Simulation summary

HISS predicts that an O vacancy defect near the polar-face SiO2/4H-SiC interface, model no. 3 (0.6 Å into the amorphous SiO2 from interface 1, the Si face, (0001), of 4H-SiC against SiO2, total charge 0, reaction: Si-Si + H2 → Si-H + H-Si) (remark: one path at one site in one model; not checked against measurements) has a formation energy of the initial state from the neutral site and gas-phase H2 of 0.00 eV, a relative energy of the transition state (zero: separated neutral site and H2 gas molecule) of 2.80 eV and an E_FS relative to neutral site + H2(g) of 1.25 eV. DFT (r2SCAN) gives a regular Si-O bond near the interface of Si4O5N2 on Si(001) (1.4 Å into the amorphous Si4O5N2 from interface 1, total charge 0, reaction: among the atoms of Si-O + H2, a step that breaks H-H and forms Si-H and O-H) (remark: one path at one site in one model; not checked against measurements) a formation energy of the initial state from the neutral site and gas-phase H2 of -0.03 eV. RPBE gives oxygen vacancy near the a-HfO2/a-SiO2 interface (0.6 Å into the amorphous HfO2 from interface 2, total charge 0, reaction: the O vacancy + H2 → 2 H on its cations) (remark: one path at one site in one model; not checked against measurements) a formation energy of the initial state from the neutral site and gas-phase H2 of 1.45 eV, a relative energy of the transition state (zero: separated neutral site and H2 gas molecule) of 1.68 eV and an E_FS relative to neutral site + H2(g) of -0.05 eV.